Formula; Space group; System; Method; Remark; E − E(P3m1 order, 0% unlike pairs) [meV atom⁻¹]
W2NbTa3C3; P3m1, #156; P3m1 order with 25% unlike pairs; HSE06 hybrid DFT; doubtful: it includes the strain energy of another functional's geometry; -15.91